DFT results

At the PBEsol on HSE06 geometries level, Hf on La's site next to a vacancy of La in hexagonal La2O3 (space group P-3m1) (charge -1, spin 1/2, about C1 symmetry, nucleus: La with 7 O at 2.35 to 2.77 Å, 2.5 Å from the atom with the most spin) (remark: this charge is never the stable one; not fully relaxed; the isotropic part lacks core polarization) shows a ¹³⁹La Fermi contact hyperfine coupling of 29.6 MHz and an anisotropic ¹³⁹La hyperfine coupling constant b (A∥ = a + 2b) of 18.9 MHz.